Calculated properties

| Crystal | Symmetry | System | Functional | Result |
|---|---|---|---|---|
| FeCo2Sn | P4/mmm | - | LDA (VWN) | density of states within about 0.2 eV of the Fermi level 1.056 states/eV per atom; mean Fermi velocity 2.191 10⁵ m/s; spin polarisation near the Fermi level -63.35 %; largest spin moment on one atom 2.731 μB |
| CuInSe2 | R-3m | +3% biaxial strain in the (0001) plane | mBEEF | density of states within about 0.2 eV of the Fermi level 0.460 states/eV per atom; mean Fermi velocity 4.081 10⁵ m/s |
| La2Ni4GaAl3 | P-4m2 | - | r²SCAN | density of states within about 0.2 eV of the Fermi level 0.778 states/eV per atom |
| NbB2 | R-3m | constrained to the MoB2 lattice | OFR2 | density of states within about 0.2 eV of the Fermi level 0.124 states/eV per atom |
| NiZn2Al | P6_3/mmc | - | LDA | density of states within about 0.2 eV of the Fermi level 0.253 states/eV per atom |
| SrRhHgGa2 | P4/mmm | - | r²SCAN | density of states within about 0.2 eV of the Fermi level 0.554 states/eV per atom |
| Au3In | I4/mmm | - | BEEF-vdW | density of states within about 0.2 eV of the Fermi level 0.320 states/eV per atom; mean Fermi velocity 11.17 10⁵ m/s |
| Fe2PtPd3Ir2 | Pmmm | - | r²SCAN | density of states within about 0.2 eV of the Fermi level 0.741 states/eV per atom; spin polarisation near the Fermi level 17.81 %; largest spin moment on one atom 3.435 μB |